Within PBEsol on HSE06 geometries, an interstitial C atom in diamond cubic Si (Fd-3m) (charge +1, spin 1/2, about C2v symmetry, nucleus: Si with 1 C at 1.77 Å and 2 Si at 2.29 Å, 1.77 Å from the atom with the most spin) (remark: another electronic state than HSE06's) is found to have a net spin within the atom's Voronoi cell of 0.007 electrons.